First-principles data

According to DFT-PBE, TiC2O6 (C222) has a mean interatomic distance between carbon and its 4 nearest neighbouring atoms of 1.398 Å.
At the DFT-PBEsol level, Si3GeCSn (P1) shows a mean interatomic distance between carbon and its 4 nearest neighbouring atoms of 2.011 Å.
At the DFT-PBEsol level, SnGe2CSi8 (P1) shows a mean interatomic distance between carbon and its 4 nearest neighbouring atoms of 2.009 Å.
According to DFT-PBEsol, Si5Ge2CSn2 (Imm2) has a mean interatomic distance between carbon and its 4 nearest neighbouring atoms of 2.190 Å.